adsorbate-free Cu(111) surface, ordered monolayer of the alcohol C4H10O (R-OH → RO* + ½ H2, R = butyl)
functional: optB88-vdW on rev-vdW-DF2 geometries
remark: this kind of calculation missed its lab check
packing density with the lowest energy per molecule among 3.64, 4.55 and 5.21: 3.64 molecules/nm²

2H-WSe₂, O–O defect pair (O(Se)–O(Se)), 2H polytype, at the measured lattice, charge 0, atom: O with 3 W at 2.07 Å and 1 O at 2.35 Å, part of the defect
functional: DFT (r2SCAN)
ground-state Bader charge of O: -1.08 e

reaction SiH* → H* + Si* on Si-terminated HfSi(210) (axes b < c < a)
functional: r2SCAN+rVV10//rev-vdW-DF2
remark: the same calculation in rev-vdW-DF2 missed its lab check
ETS − EIS, with the adsorbed reactant as initial state: 0.29 eV

interstitial H in amorphous In-Ga-Zn-O with an In:Ga:Zn atomic ratio of 1:4:1, independent structural model 3 with 174 atoms
functional: DD-PBE0
remark: a learned potential made the glass; not checked against measurements
thermodynamic transition level (+1/-1) below EC (most favorable site per charge state, only hydride configurations at q = -1): 0.20 eV
(+1/-1) charge transition level below the conduction band minimum, between the most stable site of each charge state: 0.27 eV

intermediate in the aqueous cleavage of the Ge-S bond of GeH2(OH)-SGeH3 (a cluster model of GeS2) by water, 3 further explicit waters, in pure water, associative path; at this point: adduct
functional: ωB97M-V/SMD//B3LYP-D4
WBI(Ge–S_leaving): 0.54
IAO atomic charge at the Ge centre: 1.00 e
intrinsic atomic orbital (IAO) charge of the departing sulfur: -0.65 e

Si₀.₅Ge₀.₅(100)-(2×1) with one Cl per dimer atom, etch step (*Si)SiCl3 → *SiCl + SiCl2(g) (SiCl2 leaving; once the site has reacted with 2 Cl2), 1.22 nm² supercell
functional: ωB97M-V//r2SCAN+rVV10
remark: r2SCAN+rVV10 missed its lab check on desorption; a better way to the gas may need less; includes the strain of a crowded layer; one random arrangement of the alloy
ΔE_des of the gaseous product: 0.33 eV

the gas-phase dissociative ionization e⁻ + InO → In + O⁺ + 2 e⁻
functional: CCSD(T)//ωB97X-D3(BJ)
remark: not checked against measurements
thermochemical reaction threshold ΔE(0 K): 16.79 eV

hydroxylated α-Al2O3(0001), with 15.3 bridging OH per nm², band of the O-H stretch of hydrogen-bonded OH bonded to two Al (one mode per cell) at the reacting site before the step O-MoF5* + H2O → O-MoF4(OH)* + HF (earlier: MoF6 binds at O-H and loses F as HF), 1.4 nm² cell
functional: DFT (PBEsol)
remark: not checked against measurements; rough, from few k-points
absolute IR intensity A per cell (E ∥ surface, both directions summed): 76 km/mol

amorphous oxide with a metal composition of In:Ga:Zn = 3:1:1, O atom (neighbours Ga at 1.95 Å (which has 5 O), In at 2.12 Å (6 O), In at 2.18 Å (6 O), In at 2.18 Å (6 O)), quenched structure 3, no defects, broadening of 1 eV, energy axis shifted so the ZnO peak matches experiment
functional: r2SCAN with a full core hole
remark: not checked against measurements; a learned potential made the glass
σ_peak (O K-edge absorption, 1st of 2 peaks): 1.26 Mb
O K-edge XANES peak height (absolute cross section, 2nd of 2 peaks): 0.99 Mb

a-GaZnO (Ga:Zn = 5:1), Ga atom (bonded to 5 O; to 4 O without the defect; 2.47 Å from the defect) at interstitial H (charge +1; as a hydroxyl; nearest metals Ga at 2.3 Å, Ga at 2.4 Å, Ga at 2.5 Å, Ga at 2.5 Å and Ga at 3.1 Å)
functional: HSE06 on r2SCAN geometries
remark: such values missed their lab check; a learned potential made the glass
⁷¹Ga quadrupole coupling C_Q (eQV_zz/h): 23.8 MHz

Ge(111) surface covered with adsorbed hydrogen, reaction SiHSiH3(g) + H* → SiH2(SiH3)* (insertion in a surface bond) at a surface Ge atom, 1.25 nm² supercell
functional: r2SCAN+rVV10
interatomic distance of the newly created Si-Ge bond in the reaction product: 2.39 Å
interatomic distance of the newly created Si-H bond in the reaction product: 1.49 Å

C substituting for one Ti atom in the first layer of the Ti(0001) surface, C does not stay on-site when relaxed
functional: r2SCAN+rVV10 on rescaled rev-vdW-DF2 geometries
remark: the same calculation in rev-vdW-DF2 missed its lab check on pure metals; magnetic, but relaxed without spin; a whole plane shifted sideways, so it may depend on the slab's size; reference state: metastable, as a structure with a displaced host atom lies over 1 eV lower
segregation energy E_seg with respect to the same type of site at a depth of 4.5 Å (negative if this site is favoured): -1.53 eV

amorphous InGaZnO₄ with a low mass density of 4.75 g cm⁻³, O atom (bonded to 2 Ga and 1 Zn; 3.36 Å from the defect) at interstitial H (charge -1; as a hydroxyl; nearest metals Ga at 2.3 Å, Zn at 2.4 Å, In at 2.6 Å, Zn at 2.9 Å and In at 3.0 Å)
functional: DFT (r2SCAN)
remark: such values missed their lab check; a learned potential made the glass; metals trap two of the electrons, and in HSE06 such forms are almost never as stable as charge +1
C_Q(¹⁷O): 4.35 MHz
quadrupolar asymmetry: 0.73

O-loss channel forming HfI⁻ in DEA to gaseous HfOI
functional: ωB97M-V//ωB97X-D3(BJ)
remark: not checked against measurements
thermochemical reaction threshold ΔE(0 K): 6.66 eV

amorphous oxide with a metal composition of In:Ga:Zn = 4:2:3, Ga atom (bonded to 4 O; 3.97 Å from the defect) at interstitial H (charge -1; as H on metal; nearest metals Zn at 1.8 Å, In at 1.9 Å, Zn at 3.0 Å, Zn at 3.1 Å and In at 3.2 Å)
functional: DFT (r2SCAN)
remark: such values missed their lab check; a learned potential made the glass; usually not the lowest form at this charge
⁷¹Ga quadrupole coupling C_Q (eQV_zz/h): 13.7 MHz
quadrupolar asymmetry: 0.45

an As dangling bond (backed by one Al, one Ga and one In) near the interface of Al2O3 on As-terminated In0.5Ga0.5As(001), 1.0 Å into the In0.5Ga0.5As from interface 2, the lower As-terminated (001) face of In0.5Ga0.5As against Al2O3, total charge +1, reaction: As-H + H on an anion → bare As + H2
functional: hybrid DFT (HSE06)
remark: one path at one site in one model; the bonds that change differ from those named; an end point may not be fully relaxed; more than one step, with one saddle converged; a lower spin state wasn't relaxed; not checked against measurements
ETS − EFS: 0.74 eV